According to MN15-L, orthorhombic Cs2Na2HfSe4 [C222, no. 21] has a calculated band gap of 2.5 eV.
According to HSE, trigonal MgLaPt2Al2 [P-3m1, no. 164] has a calculated band gap of 0.0 eV.
According to r²SCAN, tetragonal Zr3TiO8 [I-42m, no. 121] (biaxial ε_∥ = +1.6%, (001) plane) has a calculated band gap of 3.7 eV.
According to r2SCAN+D3(BJ), monoclinic SnPt2SSe5 [Cm, no. 8] (same cell size and shape as TiPt2SSe5) has a calculated band gap of 0.7 eV.
According to GGA-PBEsol, RbKCdO2 [I4mm] has a calculated band gap of 1.7 eV.
At the vdW-DF-cx level, tetragonal CaLaNi4As4 [P4/mmm, no. 123] shows a calculated band gap of 0.0 eV.
At the DD-r2SCANH level, tetragonal Rb2MoOCl5 [I4mm, no. 107] shows a calculated band gap of 4.6 eV.
According to r²SCAN, tetragonal Mo2P [I4/mcm, no. 140] (same cell size and shape as Mo2B) has a calculated band gap of 0.0 eV.
According to r²SCAN, monoclinic MnCu2 [P21/m, no. 11] has a calculated band gap of 0.0 eV.
According to WC, trigonal Mg3Hg3Se4Te2 [P3m1, no. 156] (at 1 GPa) has a calculated band gap of 0.0 eV.
At the r²SCAN level, orthorhombic Sr4GaSi3 [Pmm2, no. 25] (uniaxially strained by +1% along [001], zero transverse strain) shows a calculated band gap of 0.0 eV.
According to HSE, tetragonal Ni3Fe [I4/mmm, no. 139] has a calculated band gap of 0.0 eV.
At the r2SCAN50 level, orthorhombic Be2STe [Pmc21, no. 26] shows a calculated band gap of 5.3 eV.
At the DD-PBE0 level, trigonal CaSnSeO6 [P312, no. 149] shows a calculated band gap of 5.1 eV.
At the HSE level, hexagonal CdMoN2 [P63mc, no. 186] (same cell size and shape as ZnMoN2) (remark: doubtful) shows a calculated band gap of 0.3 eV.
At the HSE level, hexagonal Hf4InC2Sb [P-6m2, no. 187] shows a calculated band gap of 0.0 eV.